r2SCAN+rVV10 run on ScSbO4 [P-421m] finished: crystallographic density D_x = 5.45 g/cm³, energy relative to competing phases = 9 meV atom⁻¹, cohesion energy = 5.68 eV/atom
PBEsol run on cubic Ag2WO4 [Fd-3m, no. 227] finished: crystallographic density D_x = 7.73 g/cm³, energy relative to competing phases = 87 meV atom⁻¹; vs expt.: Ag2WO4 (high-temperature, Pnn2): density = 7.88 g/cm³
PBEsol run on monoclinic Ta3AuC2Sb [P21/m, no. 11] finished: crystallographic density D_x = 14.16 g/cm³, energy relative to competing phases = 7 meV atom⁻¹, total density of states (TDOS) at E_F = 0.36 per eV per atom
PBEsol run on hexagonal Ti5ZnSb3 [P63/mcm, no. 193] finished: crystallographic density D_x = 7.17 g/cm³, energy relative to competing phases = -62 meV atom⁻¹, total density of states (TDOS) at E_F = 0.53 per eV per atom
r2SCAN+rVV10 run on rhombohedral CaSiTe3 [R-3, no. 148] finished: crystallographic density D_x = 4.68 g/cm³, energy relative to competing phases = 165 meV atom⁻¹, cohesion energy = 3.56 eV/atom, total density of states (TDOS) at E_F = 0.68 per eV per atom
r2SCAN run on monoclinic Lu4Ga12H [C2/m, no. 12], ISPIN = 1 finished: crystallographic density D_x = 8.67 g/cm³, cohesion energy = 3.57 eV/atom, total density of states (TDOS) at E_F = 0.224 per eV per atom
r2SCAN run on rhombohedral NdAlF6 [R-3, no. 148] finished: crystallographic density D_x = 4.06 g/cm³
r2SCAN run on rhombohedral Ag3In4O8 [R-3m, no. 166] finished: crystallographic density D_x = 7.41 g/cm³, energy relative to competing phases = 156 meV atom⁻¹, total density of states (TDOS) at E_F = 0.47 per eV per atom
r2SCAN run on trigonal Fe10Al6B [P-31m, no. 162] finished: crystallographic density D_x = 5.85 g/cm³, energy relative to competing phases = 120 meV atom⁻¹, cohesion energy = 4.50 eV/atom, total density of states (TDOS) at E_F = 0.54 per eV per atom
r2SCAN+rVV10 run on trigonal HgTe4 [P3121, no. 152] finished: crystallographic density D_x = 7.23 g/cm³, energy relative to competing phases = 8 meV atom⁻¹, cohesion energy = 2.21 eV/atom
r2SCAN run on orthorhombic La2Nb3Si4 [Pnma, no. 62] finished: crystallographic density D_x = 6.24 g/cm³, energy relative to competing phases = 48 meV atom⁻¹, cohesion energy = 5.81 eV/atom, total density of states (TDOS) at E_F = 0.39 per eV per atom
PBEsol run on hexagonal AcPdIn [P-62m, no. 189] finished: crystallographic density D_x = 9.96 g/cm³, total density of states (TDOS) at E_F = 0.77 per eV per atom
r2SCAN run on tetragonal Cu11Hg4Ge5Te20 [I-42m, no. 121] finished: crystallographic density D_x = 6.51 g/cm³, energy relative to competing phases = 5 meV atom⁻¹, cohesion energy = 2.88 eV/atom, total density of states (TDOS) at E_F = 0.16 per eV per atom
r2SCAN+rVV10 run on hexagonal ordered LiCaSb0.75As0.25 [P-62m, no. 189] finished: crystallographic density D_x = 3.63 g/cm³, energy relative to competing phases = 29 meV atom⁻¹, cohesion energy = 3.35 eV/atom
r2SCAN run on tetragonal MgIn2Se4 [I-4, no. 82] finished: crystallographic density D_x = 4.69 g/cm³, energy relative to competing phases = 6 meV atom⁻¹, cohesion energy = 3.30 eV/atom
optB86b-vdW run on CuBeTe2 [I-42d] finished: crystallographic density D_x = 5.73 g/cm³, energy relative to competing phases = 67 meV atom⁻¹, total density of states (TDOS) at E_F = 0.71 per eV per atom
r2SCAN run on tetragonal Ir2ZnTe [P4/nmm, no. 129] finished: crystallographic density D_x = 12.19 g/cm³, energy relative to competing phases = 164 meV atom⁻¹, cohesion energy = 4.62 eV/atom, total density of states (TDOS) at E_F = 0.36 per eV per atom
r2SCAN run on tetragonal TlInTe2 [I4/mcm, no. 140] finished: crystallographic density D_x = 6.99 g/cm³, energy relative to competing phases = -72 meV atom⁻¹, cohesion energy = 2.75 eV/atom
r2SCAN run on orthorhombic Mg2Zn7Sn2TeO16 [C2221, no. 20] finished: crystallographic density D_x = 5.90 g/cm³, energy relative to competing phases = 13 meV atom⁻¹, cohesion energy = 4.25 eV/atom
r2SCAN run on rhombohedral BeGaAsTe [R3m, no. 160] finished: crystallographic density D_x = 5.14 g/cm³, energy relative to competing phases = 13 meV atom⁻¹, cohesion energy = 3.39 eV/atom
r2SCAN+rVV10 run on Rb3TeF [Pm-3m] finished: crystallographic density D_x = 4.09 g/cm³, energy relative to competing phases = -57 meV atom⁻¹, cohesion energy = 3.12 eV/atom
r2SCAN run on monoclinic Ti3GeSi5 [C2, no. 5] finished: crystallographic density D_x = 4.61 g/cm³, energy relative to competing phases = 67 meV atom⁻¹, cohesion energy = 5.06 eV/atom, total density of states (TDOS) at E_F = 0.40 per eV per atom
r2SCAN run on rhombohedral BiPdZr8As3Te8 [R-3m, no. 166] finished: crystallographic density D_x = 7.00 g/cm³, cohesion energy = 4.77 eV/atom, total density of states (TDOS) at E_F = 0.55 per eV per atom
r2SCAN+rVV10 run on Ca3Al2As2Se2 [R-3m] finished: crystallographic density D_x = 3.67 g/cm³, energy relative to competing phases = 31 meV atom⁻¹, cohesion energy = 4.33 eV/atom
r2SCAN-L run on Mg4Ta6Mo6Ag2C9 [C2/m] finished: crystallographic density D_x = 9.36 g/cm³
r2SCAN+U run on BiNiO3 [R3c] finished: crystallographic density D_x = 9.05 g/cm³, energy relative to competing phases = 75 meV atom⁻¹, total density of states (TDOS) at E_F = 0.16 per eV per atom
r2SCAN+rVV10 run on triclinic Zn11SiTe8Se4 [P1, no. 1] finished: crystallographic density D_x = 5.49 g/cm³, energy relative to competing phases = 85 meV atom⁻¹, cohesion energy = 2.77 eV/atom
r2SCAN+U run on triclinic Ba2CmMoO6 [P-1, no. 2] finished: crystallographic density D_x = 7.67 g/cm³, energy relative to competing phases = -6 meV atom⁻¹
r2SCAN run on tetragonal Al2F7 [I-4m2, no. 119] finished: crystallographic density D_x = 2.76 g/cm³, cohesion energy = 4.90 eV/atom
r2SCAN+rVV10 run on orthorhombic Y2HfS5 [Pnma, no. 62] finished: crystallographic density D_x = 5.35 g/cm³, energy relative to competing phases = -13 meV atom⁻¹, cohesion energy = 6.05 eV/atom
r2SCAN run on Ti9In4C6 [R-3m] finished: crystallographic density D_x = 6.04 g/cm³, energy relative to competing phases = 18 meV atom⁻¹, cohesion energy = 5.95 eV/atom, total density of states (TDOS) at E_F = 0.32 per eV per atom
r2SCAN+rVV10 run on orthorhombic SiSe [Cmcm, no. 63] finished: crystallographic density D_x = 3.62 g/cm³, energy relative to competing phases = 49 meV atom⁻¹, cohesion energy = 4.09 eV/atom